First-principles data

GaMe3 adsorbed on GaN(10-10), with one NH2 on each top Ga and one H on each top N, coverage 1.01 per nm², intact; RPBE-D3//r2SCAN+rVV10 (remark: not checked against measurements); adsorption energy (negative if bound) -0.99 eV
atomic F adsorbed on Si-terminated C54-TiSi2(111) precovered with 15.4 F per nm², 1.36 nm² cell; r2SCAN+rVV10//rev-vdW-DF2 (remark: the same calculation in rev-vdW-DF2 missed its lab check on clean surfaces; the surface itself rearranges; the layer rearranges into a lower form than its reference; an adsorbed state may be short-lived; the layer has a lower arrangement that the search missed; may include a further rebuilding of the surface); adsorption energy (negative if bound) -5.26 eV
acetic acid adsorbed on Ge(100)-(2×1), with one SH and one H on each dimer, and every SH on the same side of the row, coverage 0.78 per nm², intact; RPBE-D3//r2SCAN+rVV10 (remark: not checked against measurements); adsorption energy (negative if bound) -0.52 eV
Co(iPr-amd)2 adsorbed on Co/Si-terminated CoSi(100) precovered with 10.2 H per nm², 1.56 nm² cell, iPr-amd: N,N'-diisopropylacetamidinate; r2SCAN+rVV10//rev-vdW-DF2 (remark: the same calculation in rev-vdW-DF2 missed its lab check on clean surfaces; the energy of spin polarization is rev-vdW-DF2's; close to its periodic image, so may depend on the cell's size; the slab's lower magnetic state isn't used; may be bound too weakly, as this method favours another spin); adsorption energy (negative if bound) -1.81 eV; change in adsorption energy from the clean surface (positive if weaker) 2.17 eV
AlH(CH3)I on η2-CuAl(001) with mixed Al/Cu termination (cell axes ordered b < c < a); rev-vdW-DF2 (remark: this method missed its lab check); adsorption energy (negative if bound) -2.19 eV; formation energy (against Al(s), CH4(g), HI(g) and H2(g)) -2.09 eV
Al(CH3)3 on the Al-terminated (110) surface of D0₂₃ ZrAl3; rev-vdW-DF2 (remark: this method missed its lab check; some starts fell apart, so it may be short-lived); adsorption energy (negative if bound) -1.23 eV; formation energy (against Al(s), CH4(g) and H2(g)) 0.78 eV
atomic F on Si-terminated NbSi2(10-12) with 16.3 F per nm² preadsorbed, 1.53 nm² cell; RPBE//rev-vdW-DF2 (remark: the same calculation in rev-vdW-DF2 missed its lab check on clean surfaces; the surface itself rearranges; the layer rearranges into a higher form than its reference, and a lower one may exist; the layer has a lower arrangement that the search missed; may include a further rebuilding of the surface); adsorption energy (negative if bound) -4.11 eV; change in adsorption energy from the clean surface (positive if weaker) 0.53 eV
SiH3Cl on tetragonal WSi2(112), Si-terminated, precovered with CO (9.6 nm⁻²), 1.24 nm² cell; RPBE//rev-vdW-DF2 (remark: the same calculation in rev-vdW-DF2 missed its lab check on clean surfaces; the surface itself rearranges; the layer rearranges into a lower form than its reference; an adsorbed state may be short-lived; the layer has a lower arrangement that the search missed; the search may have missed a lower arrangement of the layer; may include a further rebuilding of the surface; the layer is metastable); adsorption energy (negative if bound) 0.52 eV; change in adsorption energy from the clean surface (positive if weaker) 0.38 eV